Calculated properties

Ag2Sc4BiAsSe4 (space group C222); r2SCAN meta-GGA; m$_e$* 1.12 m0
RaAlO6I (space group P312); r2SCAN meta-GGA; m$_e$* 0.54 m0
ordered Al$_2$Se$_{1.5}$S$_{1.5}$ (space group Cm, no. 8); PBEsol+D3 (remark: doubtful); m$_e$* 0.40 m0
NbVO$_5$ (space group Pmn2$_1$, no. 31); HSE06+D3(BJ); m$_e$* 1.43 m0